Computed values

With DFT (PBEsol), we obtain for Sn at the Cu(111)/β-Si3N4(0001) coincidence interface (one impurity atom per 0.50 nm², near-coincidence match of 9:1 surface cells, in-plane rotation 0°, misfit accommodated by straining Si3N4 -0.3% and -0.3%) (remark: not checked against measurements; an idealized interface, with no sites tried inside the Si3N4) a segregation energy from a substitutional site in bulk Cu (negative if bound) (most stable site) of -0.44 eV.
Calculations on the dissociation of CH3C(C)(CH2)NH2* into CH3C(CH2)NH2* and C* on Mo/N-terminated β-Mo2N(001) with rev-vdW-DF2 (remark: this method missed its lab check) yield an activation barrier from the adsorbed reactant of 0.74 eV.
Calculations on H2O* + Cl* -> HCl* + OH* on Al/Sc-terminated Al3Sc (111) with rev-vdW-DF2 (remark: this method missed its lab check) yield an activation barrier from the separately adsorbed reactants of 0.85 eV.
With DD-PBE0 on HSE06 geometries, we obtain for a Va_Zr-Va_O pair in monoclinic ZrO2 (charge state -3, total spin 1/2, O site with CN = 3 (avg. O–Zr 2.09 Å), point group ≈ C1) a net spin on all the O atoms of 0.28 electrons and a net spin on all the Zr atoms of 0.72 electrons.
With HSE06-D3(BJ)//r2SCAN+rVV10, we obtain for the reaction N-H* + HfCp(NMe2)3 → N-Hf(C5H5)(NMe2)2* + HNMe2 (HfCp(NMe2)3 = (cyclopentadienyl)tris(dimethylamido)hafnium) at a full inhibitor layer of acetylacetone (enol) (bound by Hacac + NH2* → C5H7O2* + NH3; 3.4 per nm²), less one molecule per cell, on amorphous Si3N4 with 4.3 NH2 and 4.3 NH per nm² (1.16 nm² cell) (remark: not checked against measurements; its edge-sharing tetrahedra may be unusually reactive; one patch of a glass that a learned potential made; the slab has a lower form) a reaction energy (from the separated reactants to the separated products) of 0.67 eV.
With HISS, we obtain for O interstitial in low-density amorphous InGaZnO4 (4.75 g/cm³) (at a site where it rests at charge 0 as a peroxide ion, with O bonded to Zn at 1.95 Å, In at 2.15 Å, and O bonded to Zn at 2.12 Å, In at 2.29 Å, In at 2.31 Å, Fermi level at the conduction band minimum, against ½O2) (remark: a learned potential made the glass; not checked against measurements, and a related check on crystals missed; a single hole may be bound too weakly; one site in one model) a formation energy (charge -1) of -0.25 eV.
Calculations on the reaction Hf(NMe2)3* → Hf(NMe2)2* + NMe2* (further dissociation; following Hf(NMe2)4 → Hf(NMe2)3* + NMe2*; the grafted Hf is bonded to three O of the surface) on bare monoclinic HfO2(-111) (surface cell area 1.31 nm²) with rev-vdW-DF2//r2SCAN+rVV10 (remark: not checked against measurements) yield a reaction energy of 1.28 eV.
Calculations on gaseous FeCl2(CO)4 (name: tetracarbonyldichloroiron) with ωB97M-V//ωB97X-D3(BJ) yield a Fe 3d share of the orbital emptied by vertical ionization of 75 %, a Cl 3p share of the orbital emptied by vertical ionization of 22 % and a root-mean-square radius of the orbital emptied by vertical ionization of 1.4 Å.
Calculations on a perovskite (SrHfO3)_8 cell with 1 H inserted interstitially and Y occupying 1 of the Hf positions (zero-stress geometry in P1, lowest-energy atomic arrangement found, axes chosen so that a_pc ≤ b_pc ≤ c_pc) with PBEsol on r2SCAN+rVV10 geometries (remark: this method missed its lab check) yield an optical permittivity along a of 4.36, an optical permittivity along b of 4.29 and an optical permittivity along c of 4.38.
Calculations on Cl substituting for Al at the Σ9 (221)[1-10] symmetric tilt grain boundary in CsCl-type RuAl (most stable site, solute coverage of 1 atom per 0.80 nm²) with r2SCAN meta-GGA yield a shortest Cl-Ru distance from the solute of 2.42 Å, a shortest Cl-Al distance from the solute of 3.01 Å, a Bader charge of the Cl solute of -0.52 e and a Voronoi volume of the Cl solute of 15.8 Å³.
Calculations on the gas-phase reaction SnMe3(NHiPr) → SnMe3(NH2) + propene with transition-state theory on ωB97M-V//PBE0-D3(BJ) (remark: not checked against measurements) yield a log10 of the high-pressure rate constant in s⁻¹ (200 °C) of -16.4, a log10 of the high-pressure rate constant in s⁻¹ (300 °C) of -11.2 and a log10 of the high-pressure rate constant in s⁻¹ (400 °C) of -7.6.
With LAK + Boltzmann transport with a constant mean free path, we obtain for SrPb3 [Pm-3m] (after r2SCAN structural relaxation) (remark: the same calculation in r2SCAN missed its lab check; the lattice has imaginary phonons at 295 K in one or more functionals) an apparent carrier density from the size of the mean Hall coefficient at 295 K of 0.199 ×10²² cm⁻³ and a Hall mobility at 295 K per nm of mean free path of 11.7 cm²/(V s).
Calculations on gaseous Hf(NMe2)(OH)2⁺ (singlet, cation of: (dimethylamido)dihydroxohafnium) with ωB97X-D3(BJ) yield a zero-point energy of 2.958 eV.
Calculations on an In atom (bonded to 5 O; 3.45 Å from the defect) at an O vacancy holding one H (charge -1; as H on metal; the missing O was bonded to 1 In and 2 Ga; nearest metals Ga at 1.9 Å, Ga at 2.0 Å, In at 2.2 Å, In at 3.1 Å and Ga at 3.2 Å) in amorphous In-Ga-O with In:Ga = 1:1 with r2SCAN meta-GGA (remark: not checked against measurements; a learned potential made the glass; it may ionize in a larger cell; metals trap two of the electrons, and in HSE06 such forms are almost never as stable as charge +1; without the cell's charged background, about 0.2 eV higher per unit of positive charge; with the core hole its sign may differ) yield an initial-state In 1s binding-energy shift (relative to its element's mean in the defect-free film) of 0.73 eV and an initial-state In 1s binding-energy shift (relative to the same atom without the defect) of 0.10 eV.
Calculations on an O vacancy in a stack of amorphous HfO2 sandwiched between TaN(001) electrodes (interface #2, 1.9 Å from the electrode's outermost atomic layer, first shell of 2 Hf and 1 Ta, 8.0×10¹³/cm²) with LAK (remark: one site in one model; the defect moves or rebonds away from this site) yield a number of Bader electrons that the electrode gains from the defect of 1.06.
Calculations on an O atom (bonded to 1 In, 1 Ga and 1 Zn; 3.91 Å from the defect) at interstitial H (charge -1; as a hydroxyl; nearest metals Zn at 2.4 Å, Zn at 2.5 Å, Zn at 2.6 Å, In at 2.8 Å and Zn at 3.1 Å) in amorphous In-Ga-Zn oxide (In:Ga:Zn = 1:1:2) with HSE06 on r2SCAN geometries (remark: such values missed their lab check; a learned potential made the glass; it may ionize in a larger cell; metals trap two of the electrons, and in HSE06 such forms are almost never as stable as charge +1) yield a quadrupole coupling C_Q of ¹⁷O of 5.79 MHz.